Computed values

At the r²SCAN on HSE06 geometries level, Mn on Ti's site in rutile TiO2 [P42/mnm] (charge +1, spin 2, about C1 symmetry, nucleus: Mn with 6 O at 1.86 to 1.96 Å, part of the defect and with the most spin) (remark: not checked against measurements; a lower, rearranged state exists) shows a C_Q(⁵⁵Mn) of 7.86 MHz.

At the HSE level, Mn_{i} in zincblende GeSi (an ordered alloy, charge 0, spin 3/2, about C3v symmetry, nucleus: Mn with 4 Si at 2.43 to 2.53 Å and 6 Ge at 2.77 to 2.86 Å, part of the defect and with the most spin) (remark: not checked against measurements; the ground state is unsure) shows a C_Q(⁵⁵Mn) of 24.2 MHz and an EFG asymmetry parameter η of 0.00.

According to PBEsol on HSE06 geometries, Mn_{B} in cubic boron nitride (charge +1, spin 1/2, about D2d symmetry, nucleus: Mn with 4 N at 1.75 Å, part of the defect and with the most spin) (remark: not checked against measurements; not a gapped ground state in this method) has a C_Q(⁵⁵Mn) of 45.4 MHz.

At the r²SCAN on HSE06 geometries level, Mn on Ga's site next to interstitial N in wurtzite GaN [P63mc] (charge 0, spin 5/2, about C1 symmetry, nucleus: Mn with 5 N at 1.89 to 2.07 Å, part of the defect and with the most spin) (remark: not checked against measurements; a state with opposed spins is lower; not HSE06's ground state; the sign means little, as η is near 1) shows a C_Q(⁵⁵Mn) of -27.3 MHz.

According to DD-PBE0 on HSE06 geometries, Mn_{Zn} in zinc monoxide (charge 0, spin 5/2, about C3v symmetry, nucleus: Mn with 4 O at 2.03 to 2.04 Å, part of the defect and with the most spin) (remark: not checked against measurements) has a C_Q(⁵⁵Mn) of 4.36 MHz.

According to HSE, Mn_{Zr} in monoclinic zirconium(IV) oxide [P2_1/c, no. 14] (charge 0, spin 3/2, about C1 symmetry, nucleus: Mn with 6 O at 1.84 to 2.16 Å, part of the defect and with the most spin) (remark: not checked against measurements) has a C_Q(⁵⁵Mn) of -16.5 MHz and an EFG asymmetry parameter η of 0.86.